DFT results

NiOsTi [P6_3/mmc, No. 194] by r2SCAN → elastic shear modulus 103 GPa, Young's modulus 272 GPa
ordered TlIn0.5Ga0.5Te2 [I-42m, No. 121] by r²SCAN+rVV10 → elastic shear modulus 16 GPa, Young's modulus 40 GPa